We ran hybrid DFT (HSE06) on aluminum on the germanium site in V7Ge (Pm-3) (1 out of 4) and found that its energy of substitution is 1.15 eV.
When neutral antisite iodine on the chlorine sublattice in potassium dichloroiodate (R-3m) (calculated in a cell of 28 atoms) is calculated with M05-2X, the calculated largest E_g near the Fermi energy is 5.960 eV and the calculated energy separation between the highest filled and lowest empty states is 5.960 eV.
When neutral antisite phosphorus on the gallium sublattice (site 3 of 5) in Ga5N3P2 (R3m) (30-atom simulation cell, with respect to the elemental phases) is calculated with DFT (PBEsol) (remark: doubtful: the cell's symmetry or starting geometry may have kept it from a lower structure), the defect formation enthalpy ΔH_f is 1.39 eV.
We ran r2SCAN+D3(BJ) on a neutral O interstitial in LaGeI (P-3m1) (24-atom cell, from the pure elements) and found that its defect formation enthalpy ΔH_f is -4.17 eV.
When sulfur on the iodine site (next to 4 K and 2 Na) in ordered K0.6Na0.4I (Immm) (1 out of 15) is calculated with evGW@r2SCAN, the calculated energy separation between the highest filled and lowest empty states is 4.228 eV.
We ran DFT (r2SCAN) on RbMnVCl6 (P312) (remark: doubtful) and found that its DOS within ~0.2 eV of E_F is 0.633 states/eV per atom.
We ran hybrid DFT (HSE06) on a neutral Cu-on-Sn antisite (site 2 of 3) in Ni3Au2CuSn6 (P-3m1) (36-atom cell) and found that its DOS within ~0.4 eV of E_F is 0.353 states/eV per atom.
When the (001) surface of FrCdI3 (C2/m) (18.2 Å film) is calculated with r2SCAN+D3(BJ)-ATM, the VBM depth below vacuum is 6.02 eV.